{"formula": "1T-PtS2", "measured": "formation enthalpy = -108.8 kJ/mol", "xc": "OFR2", "formation energy [eV per atom]": -0.44}